1. amorphous Ga2O3, Ga atom (neighbours O at 1.85, 1.90, 1.98 and 2.24 Å; nearest metal Ga at 3.00 Å; 1.95 Å from the defect) with the most spin in its sphere at an O vacancy (charge +1; the missing O was bonded to 3 Ga; nearest metals Ga at 1.7 Å, Ga at 2.0 Å, Ga at 2.3 Å, Ga at 3.3 Å and Ga at 3.3 Å): r2SCAN (remark: not checked against measurements; a learned potential made the glass; this method's Ga and In couplings were 30 to 70% too small in two measured radicals; the isotropic part lacks core polarization; this form is never the stable one in HSE06) isotropic ⁶⁹Ga hyperfine coupling 1581 MHz, principal ⁶⁹Ga hyperfine value (smallest in size) 1521 MHz, principal ⁶⁹Ga hyperfine value (middle in size) 1524 MHz, principal ⁶⁹Ga hyperfine value (largest in size) 1699 MHz